Cu: the Cu(111) surface with 2 Si and 2 H added, structure d6472e
functional: r2SCAN
energy change from the start: -0.48 eV

HfO2: monoclinic HfO2 with 1 Ti added, and 1 Hf and 1 O removed, structure 5ac657
functional: PBEsol
energy change from the start: -0.63 eV

Ru: the Ru(0001) surface with 3 N and 2 H added, structure 1300c1
functional: PBEsol
energy change from the start: -1.04 eV

α-quartz SiO2 with 2 extra O and 2 extra H (configuration 861851)
functional: PBEsol
energy change from the start: 0.17 eV

In2O3: In2O3 with 1 N, 2 O and 1 H added, structure 1d8486
functional: r2SCAN
energy change from the start: -0.18 eV

Si: silicon with 1 B and 1 H added, and 3 Si removed, structure 3a16ed
functional: PBEsol
energy change from the start: -1.67 eV

MgO defect with Δn_C = +1, Δn_O = +1, Δn_H = +3 and Δn_Mg = −1 (q = +1, config. 78941d)
functional: r2SCAN
energy change from the start: -0.61 eV

Al2O3: α-Al2O3 with 2 C, 1 O and 1 Si added, and 3 Al removed, in charge state +1, structure 7f25e3
functional: PBEsol
energy change from the start: -9.08 eV

BN: monolayer hexagonal BN with 2 N removed, structure debe3f
functional: PBEsol
energy change from the start: -1.61 eV

GaN: GaN with 1 Si added and 2 Ga removed, in charge state −2, structure 202a41
functional: PBEsol
energy change from the start: -0.55 eV

SiC: 4H-SiC with 2 N added and 3 C removed, in charge state +2, structure 46e29c
functional: PBEsol
energy change from the start: -0.33 eV

InSe: monolayer InSe with 1 Au and 2 O added, and 1 Se removed, structure 1f8083
functional: r2SCAN
energy change from the start: -3.00 eV

AlN: AlN with 1 C, 2 Sc and 1 H added, and 2 Al and 1 N removed, in charge state +1, structure 1289a7
functional: r2SCAN
energy change from the start: -1.15 eV

ZrO2: monoclinic ZrO2 with 1 C and 1 Y added, and 1 Zr removed, in charge state −1, structure a8faf2
functional: r2SCAN
energy change from the start: -0.53 eV

WSe2: monolayer WSe2 with 1 Au, 1 F and 2 W added, and 3 Se removed, structure 6db93f
functional: PBEsol
energy change from the start: -4.39 eV

MoS2: monolayer MoS2 with 2 Mo and 1 Pd added, structure 692ebd
functional: r2SCAN
energy change from the start: -3.75 eV